First-principles data

A Fe atom occupying a Nb lattice site in monoclinic VNb2TaO8 [P2/m, #10] (1 in 4) was studied in hybrid DFT (HSE06), where its substitution energy equals 0.5 eV.

A Mn atom occupying a Si lattice site in chalcopyrite ZnSiP2 (1 in 10) was studied in WC (remark: doubtful: it includes the strain energy of another functional's geometry), where its substitution energy equals 1.7 eV.

Within DFT (r2SCAN), a Cd atom occupying a Ca lattice site in orthorhombic CaMgNi2In4 [Amm2, #38] (1 in 4) is found to have a substitution energy of 1.6 eV.

Within DFT-PBEsol, C substituting for B in Mn2B [I4/mcm] (1 in 8) is found to have a substitution energy of 1.6 eV.

Within r2SCAN+rVV10, a Fe atom occupying a Ga lattice site in tetragonal Ni2GaO4 [I41/amd, #141] (1 in 4) is found to have a substitution energy of 1.5 eV.

Within WC, an Y atom occupying a Te lattice site in α-TeO2 [P41212, #92] (1 in 8) (remark: doubtful: it includes the strain energy of another functional's geometry) is found to have a substitution energy of -5.6 eV.

Within hybrid DFT (HSE06), a Zr atom occupying a Nb lattice site in trigonal NbS [P3m1, #156] (1 in 18) is found to have a substitution energy of -1.4 eV.

Within PET-OMAD-S (machine-learned potential), a Li atom occupying an Ir lattice site in trigonal IrSn [P-3m1, #164] (1 in 18) is found to have a substitution energy of -0.3 eV.